Calculated properties

PbSb2Te4 (space group R-3m), temperature: 900, doping: 20 by scattering in proportion to the density of states in r²SCAN with spin-orbit coupling → Seebeck coefficient at 900 K and an electron concentration of 10²⁰ cm⁻³ with a scattering rate proportional to the density of states -55 μV K⁻¹, p-type Seebeck coefficient S (10²⁰ cm⁻³, 900 K, DOS-proportional scattering) 65 μV K⁻¹